Simulation summary

formula & symmetry & functional & highest spin magnetic moment among all atomic sites [μB] \\
\hline
CaFe$_3$Mn$_4$O$_{12}$ & R-3, #148 & PBE+U & 4.260 \\